Simulation summary

Bi2Ga2Al2Se9 [No. 55]
functional: mBJ
calculated smallest direct gap: 1.101 eV

rutile (TiO2), +3% biaxial strain in the (100) plane, other dimensions held
functional: PET-MAD-S 1.6 (machine-learned potential)
ΔE vs. the undeformed cell: 28.90 meV per atom
average in-plane stress (tensile positive): 14.15 GPa

TiTaC2 [No. 123]
functional: GGA-PBE
mean density of states in a window of roughly ±0.2 eV centred on E_F: 0.303 states/eV per atom
Fermi-surface average of v_F: 6.857 10⁵ m/s

Cs2SnBr6 [No. 225]
functional: r2SCAN+SOC
minimum optical phonon frequency ω_min at the Γ point (imaginary modes negative): 33.03 cm-1